* HfTiV₂Ge₂ (I4mm), point defect Nb(V), 1-in-10 replacement: HSE06 hybrid DFT DOS near E_F (about ±0.4 eV) 0.412 states/eV per atom
* Y2Zn2Pb (P4/mbm): HSE06 hybrid DFT DOS near E_F (about ±0.4 eV) 0.378 states/eV per atom
* Hf₃Si₂ (P4/mbm), point defect Pd(Si), 1-in-12 replacement: AM05 DOS near E_F (about ±0.4 eV) 0.718 states/eV per atom
* CaGa₂Sn (Pnma), point defect Mg(Sn), 1-in-8 replacement: DFT-LDA DOS near E_F (about ±0.4 eV) 0.281 states/eV per atom
* TaNbCr₃Co (P2/m): r2SCAN meta-GGA DOS near E_F (about ±0.4 eV) 0.832 states/eV per atom, spin polarization near E_F -6.26 %, maximum spin magnetic moment on a single atom 1.621 μB
* SrMg₆In₆ (C2/m), neutral point defect Inᵢ, 26-site supercell: HSE06 hybrid DFT DOS near E_F (about ±0.4 eV) 0.309 states/eV per atom
* Ba₂S (P4/nmm), neutral point defect Va(Ba) (5-fold site), 24-site supercell: HSE06 hybrid DFT DOS near E_F (about ±0.4 eV) 0.504 states/eV per atom
* Sc5Ni2Sn (Fmmm): MS1 DOS near E_F (about ±0.4 eV) 1.101 states/eV per atom
* Cu₄Ge₂SeSTe₄ (Cm): vdW-DF-cx DOS near E_F (about ±0.4 eV) 0.307 states/eV per atom
* TaMo₃S₄Se₄ (P1), point defect Te(Se) (site 3 of 4), 1-in-8 replacement: DFT-LDA DOS near E_F (about ±0.4 eV) 0.310 states/eV per atom
* Co3PtAl4 (P4/mmm), Si substituting for Al, 1 in 16: HSE06 hybrid DFT DOS near E_F (about ±0.4 eV) 0.229 states/eV per atom
* Pt₇PdGe₂Si₆ (Pm), neutral point defect Va(Pt) (site 3 of 7), 32-site supercell: HISS DOS near E_F (about ±0.4 eV) 0.183 states/eV per atom